r²SCAN predicts that monoclinic KNa$_{2}$Li(SO$_{4}$)$_{2}$ [C2/c] has a magnetization M of 0.00 Bohr magnetons per atom.

r²SCAN predicts that trigonal NaLaCu$_{2}$P$_{2}$ [P$\bar{3}$m1] has a magnetization M of 0.00 Bohr magnetons per atom.

r²SCAN gives orthorhombic Lu$_{2}$Ni$_{2}$Bi [Cmmm] a magnetization M of 0.00 Bohr magnetons per atom.

GGA-PBEsol gives orthorhombic Nb$_{2}$Pd [Fmmm] a magnetization M of 0.00 Bohr magnetons per atom.

r²SCAN gives Be2SiC2 [P42/nmc] a magnetization M of 0.00 Bohr magnetons per atom.

r²SCAN+rVV10 predicts that tetragonal Rb$_{3}$TaO$_{4}$ [I$\bar{4}$2m] has a magnetization M of 0.00 Bohr magnetons per atom.

r²SCAN gives tetragonal LaRu$_{4}$Ir$_{4}$Ga$_{8}$ [I4/mmm] a magnetization M of 0.00 Bohr magnetons per atom.

r²SCAN gives orthorhombic BaCuInS$_{3}$ [Cmcm] a magnetization M of 0.00 Bohr magnetons per atom.

r²SCAN predicts that trigonal HoAl$_{3}$SiC$_{4}$ [P3m1] (remark: 4f moments left out) has a magnetization M of 0.00 Bohr magnetons per atom.

r²SCAN predicts that NaHSe [R3m] has a magnetization M of 0.00 Bohr magnetons per atom.

r²SCAN predicts that monoclinic PtCuBe$_{2}$ [P2$_{1}$] has a magnetization M of 0.00 Bohr magnetons per atom.

r²SCAN+rVV10 gives orthorhombic NbOF$_{3}$ [Fmmm] a magnetization M of 0.00 Bohr magnetons per atom.

r²SCAN predicts that tetragonal YTh$_{2}$ [I4/mmm] has a magnetization M of 0.00 Bohr magnetons per atom.

r²SCAN gives monoclinic DyWN$_{2}$ [C2/m] (remark: 4f moments left out) a magnetization M of 0.00 Bohr magnetons per atom.

r²SCAN+rVV10 gives triclinic NaW$_{3}$Se$_{9}$ [P1] a magnetization M of 0.00 Bohr magnetons per atom.

r²SCAN predicts that delta′-NbN has a magnetization M of 0.00 Bohr magnetons per atom.